Simulation summary

In2SnI4 (space group C2/m, #12)
functional: MS-B86bl
remark: doubtful
m_e*: 0.49 m₀

InPS3 (space group Immm, #71)
functional: r²SCAN+SOC
remark: doubtful
m_e*: 0.77 m₀

magnesium germanium nitride (MgGeN2) (space group R3m, #160)
functional: PBEsol
remark: doubtful: the gap is so narrow that the bands may be inverted
m_e*: 0.10 m₀

Na2CdZn3AlGaS8 (space group P1)
functional: r²SCAN
m_e*: 0.24 m₀

Fr2K2BrCl3 (space group Pm, #6)
functional: r²SCAN
m_e*: 0.40 m₀

KBaAs (space group F-43m, #216)
functional: PBEsol
m_e*: 0.23 m₀

Cs2Rb2TlBr5 (space group C2, #5)
functional: PBEsol
remark: doubtful
m_e*: 0.66 m₀

Li2In2S3Se (space group C2)
functional: r²SCAN+SOC
m_e*: 0.30 m₀

AlB4N5 (space group I-4m2)
functional: LDA
m_e*: 0.50 m₀

Mg2Cd2Zn2Se5S (space group C2)
functional: optB88-vdW
m_e*: 0.12 m₀

AcLaTl2S4 (space group P2/m, #10)
functional: optB86b-vdW
remark: doubtful
m_e*: 0.87 m₀

SnSiO4 (space group C2221)
functional: TASK
m_e*: 0.68 m₀

SrSn3Te3Se (space group Amm2)
functional: HISS
m_e*: 0.12 m₀

BaSnO2 (space group Pmmn, #59)
functional: WC
remark: doubtful
m_e*: 1.05 m₀

Na2SeI4 (space group I4/mmm, #139)
functional: LAK
remark: doubtful
m_e*: 0.38 m₀

CaZn2P2 (space group P-3m1, #164)
functional: PBEsol+SOC
m_e*: 0.32 m₀